Computed values

[r2SCAN] trigonal Fe4CoSi (P3m1): largest atomic magnetic moment = 2.82 μ_B, saturation magnetization = 1.96 T, absolute value of the spin polarization at E_F = 48 %, ferromagnetic stabilization energy relative to the lowest competing magnetic order = 71 meV per magnetic atom
[QSGW with the vertex] monoclinic Cu2HgSnSe2S2 (C2): minimum vertical gap E_g,dir at the vertex-corrected QSGW level = 0.74 eV
[r2SCAN] trigonal Ga35VN36 (P3m1): E_form = -0.65 eV per atom
[r2SCAN] HoPtSb (F-43m): E_form = -1.38 eV per atom
[r2SCAN] ZrAl3-type Pd3Tl (I4/mmm): shear modulus μ = 46 GPa, elastic modulus = 126 GPa
[r2SCAN] LaRh3Ga2 (P6/mmm), (20-21) surface: γ_surf = 1.56 J/m2
[HSE06] monoclinic ordered Hf0.5Zr0.5O2 (P21/c) (remark: without LO-TO splitting): top zone-centre optical mode = 795 1/cm
[r2SCAN] orthorhombic AcAu3Zn2 (Cmcm): net spin moment = 0.00 Bohr magnetons per atom
[r2SCAN+rVV10] monoclinic ordered Bi2Te2.5S0.5 (Cm): V/N = 33.6 Å³/atom
[r2SCAN] FeIr3Al4 (P4/mmm), (110) surface (remark: on (110), O next to Al and Fe, H to Ir): energy barrier for H2O dissociation from the molecularly adsorbed state (r²SCAN) = 0.66 eV, E_FS(H2O dissociation, adjacent fragments, r²SCAN) = -1.93 eV, DFT-r2SCAN transition-state energy for bond cleavage in H2O = -0.099 eV
[r2SCAN] tetragonal Ti4TaAl3(001) surface (I4/mcm): γ_surf = 2.05 J/m2
[r2SCAN] orthorhombic W3CoB3 (Cmcm): mass density = 14.94 g/cc, formation energy with respect to competing phases = -12 meV per atom, E_coh = 7.17 eV per atom, total DOS at the Fermi energy = 0.38 per eV per atom
[r2SCAN] tetragonal Nb2Al (P42/mnm): E_form = -0.35 eV per atom
[r2SCAN] orthorhombic YNiGa4 (Cmcm): mass density = 7.02 g/cc, formation energy with respect to competing phases = 8 meV per atom, E_coh = 3.92 eV per atom, total DOS at the Fermi energy = 0.30 per eV per atom
[r2SCANh] Hg7CdZn8S16 (P1): theoretical energy gap including spin-orbit interaction = 1.49 eV, mass density = 5.89 g/cc, formation energy with respect to competing phases = 48 meV per atom
[r2SCAN] Mg3Pd7As4 (C2/m), (100) surface: workfunction = 4.77 eV
[r2SCAN] monoclinic Rb2Gd2Sb2Se9(10-1) surface (C2/m): r2SCAN E_ads(H2, molecular) = -0.07 eV
[HSE06] rhombohedral Gd3YO6 (R-3): net spin moment = 0.00 Bohr magnetons per atom
[r2SCAN] tetragonal Ag8Cu8Hg7MnGe8S32 (I-4), anion: S: energy change on hydrolysis to give H2S = 0.08 eV per H₂O
[r2SCAN+rVV10, averaged at 300 K] spinel cadmium indium sulfide: average hole effective mass = 1.44 m_e [observed: hole mass 0.3 m_e]
[r2SCAN+rVV10] trigonal Mn2TiS6 (P-3m1): V/N = 18.6 Å³/atom
[r2SCAN] orthorhombic FeSb2 (iron diantimonide) (Pnnm), (101)-oriented surface: hydrogen adsorption energy calculated with the r²SCAN functional = 0.14 eV, nitrogen adsorption energy calculated with the r²SCAN functional = 1.29 eV, r²SCAN adsorption energy difference ΔE_H* − ΔE_N* = -1.155 eV
[r2SCAN+U, scaled to measurement] L-Mg2NF: Mn²⁺ luminescence energy from r2SCAN+U = 1.83 eV
[r2SCAN] monoclinic Li6Ba2Mg (C2/m): net spin moment = 0.00 Bohr magnetons per atom
[r2SCAN] tetragonal Pd5AuTe (P4/mmm): E_form = -0.20 eV per atom
[r2SCAN+rVV10] trigonal CeAl2Ge2 (P-3m1): V/N = 21.8 Å³/atom
[r2SCAN+rVV10] Ca3SbAs (Pmmn): E_form = -1.30 eV per atom
[r2SCAN] monoclinic Cu2RhO5(10-1) surface (C2/c) (remark: on (10−1), next to O and Rh): energy barrier for H2 dissociation from the molecularly adsorbed state (r²SCAN) = 0.42 eV, kinetic barrier to dissociative adsorption of H2 gas with the r2SCAN meta-GGA = 0.343 eV, E_FS(H2 dissociation, adjacent fragments, r²SCAN) = -0.88 eV, DFT-r2SCAN transition-state energy for bond cleavage in H2 = 0.34 eV
[r2SCAN] rhombohedral LiMoN2 (R3m): compression modulus = 166 GPa
[r2SCAN] hexagonal Zr3O (P6322), treated as non-magnetic: mass density = 6.69 g/cc, E_coh = 6.49 eV per atom, total DOS at the Fermi energy = 0.686 per eV per atom
[r2SCAN] Cr4Al13Si4 (F-43m), (110) surface: workfunction = 4.12 eV
[r2SCAN] monoclinic CaZn31O16Se16(30-1) surface (C2): γ_surf = 0.54 J/m2